## cubic AuBiCa, (100)-oriented surface
r2SCAN+rVV10 results
work function φ: 3.65 eV

## AsGePZn in No. 24
HSE06 results
calculated Eg^dir: 1.63 eV
calculated SOC-corrected band gap: 1.58 eV
mass per unit volume: 4.73 g/cm3
formation energy with respect to competing phases: 7 meV per atom

## Al2Hf3Si2Zr2 in No. 14
r2SCAN results
E_f: -0.66 eV per atom

## Ir2LaP in No. 63
r2SCAN results
mass per unit volume: 12.50 g/cm3
formation energy with respect to competing phases: 28 meV per atom
E_coh per atom: 6.46 eV per atom
electronic density of states at the Fermi level N(EF): 0.32 per eV per atom

## Fe8Ir in I4/mmm
r2SCAN results
net magnetic moment μ: 2.50 μB/atom

## F6KNaSi in No. 62
r2SCAN+rVV10 results
DOS effective mass of electrons mde: 0.58 m_e
DOS effective mass md* for holes: 12.98 m_e
smallest vertical gap to the next band up among states near the conduction band edge: 1.53 eV
minimum directional electron effective mass: 0.58 m_e
effective electron mass mn* in the direction of largest mass: 0.59 m_e
magnitude of the exchange splitting of the conduction band edge: 0.00 eV

## Nb5Si3 in No. 140, (110)-oriented surface
PBEsol results
surface energy: 2.78 J/m²

## BaAs2O6 in C2/c
r2SCAN+rVV10 results
V/N: 14.0 Å³ per atom